{"formula": "Fe₆Ge₂C", "sg": "P4/mmm", "xc": "r²SCAN", "unscreened plasma frequency [eV]": 2.78, "root-mean-square Fermi velocity [×10⁵ m/s]": 2.77, "figure of merit ρ0λ [×10⁻¹⁶ Ω m²]": 18.9, "smallest principal plasma frequency [eV]": 1.98, "largest principal plasma frequency [eV]": 3.10, "ρλ product along the best axis [×10⁻¹⁶ Ω m²]": 15.3}
{"formula": "AuPdNb", "sg": "Pnma", "xc": "r²SCAN", "unscreened plasma frequency [eV]": 4.89, "root-mean-square Fermi velocity [×10⁵ m/s]": 5.46, "figure of merit ρ0λ [×10⁻¹⁶ Ω m²]": 12.0, "smallest principal plasma frequency [eV]": 3.16, "largest principal plasma frequency [eV]": 6.33, "ρλ product along the best axis [×10⁻¹⁶ Ω m²]": 7.87}
{"formula": "AuZnGa", "sg": "F-43m", "xc": "r²SCAN", "unscreened plasma frequency [eV]": 8.75, "root-mean-square Fermi velocity [×10⁵ m/s]": 12.9, "figure of merit ρ0λ [×10⁻¹⁶ Ω m²]": 8.49}
{"formula": "Mg5NiAu4", "sg": "P4/mmm", "xc": "r²SCAN", "unscreened plasma frequency [eV]": 7.19, "root-mean-square Fermi velocity [×10⁵ m/s]": 10.3, "figure of merit ρ0λ [×10⁻¹⁶ Ω m²]": 10.2, "smallest principal plasma frequency [eV]": 6.30, "largest principal plasma frequency [eV]": 7.59, "ρλ product along the best axis [×10⁻¹⁶ Ω m²]": 9.38}
{"formula": "Sr2PtCuP2", "sg": "P-6m2", "xc": "r²SCAN", "unscreened plasma frequency [eV]": 3.72, "root-mean-square Fermi velocity [×10⁵ m/s]": 6.72, "figure of merit ρ0λ [×10⁻¹⁶ Ω m²]": 27.3, "smallest principal plasma frequency [eV]": 0.45, "largest principal plasma frequency [eV]": 4.55, "ρλ product along the best axis [×10⁻¹⁶ Ω m²]": 18.6}
{"formula": "WTe2", "sg": "C2/m", "xc": "r2SCAN+rVV10", "unscreened plasma frequency [eV]": 0.79, "root-mean-square Fermi velocity [×10⁵ m/s]": 2.11, "figure of merit ρ0λ [×10⁻¹⁶ Ω m²]": 195, "smallest principal plasma frequency [eV]": 0.32, "largest principal plasma frequency [eV]": 0.95, "ρλ product along the best axis [×10⁻¹⁶ Ω m²]": 126}
{"formula": "ScHfIr6", "sg": "P4/mmm", "xc": "r²SCAN", "unscreened plasma frequency [eV]": 5.73, "root-mean-square Fermi velocity [×10⁵ m/s]": 4.29, "figure of merit ρ0λ [×10⁻¹⁶ Ω m²]": 7.49, "smallest principal plasma frequency [eV]": 5.70, "largest principal plasma frequency [eV]": 5.79, "ρλ product along the best axis [×10⁻¹⁶ Ω m²]": 7.12}
{"formula": "Y8GaTe4S3", "sg": "R-3m", "xc": "r2SCAN+rVV10", "unscreened plasma frequency [eV]": 2.44, "root-mean-square Fermi velocity [×10⁵ m/s]": 4.83, "figure of merit ρ0λ [×10⁻¹⁶ Ω m²]": 42.9, "smallest principal plasma frequency [eV]": 1.54, "largest principal plasma frequency [eV]": 2.79, "ρλ product along the best axis [×10⁻¹⁶ Ω m²]": 33.8}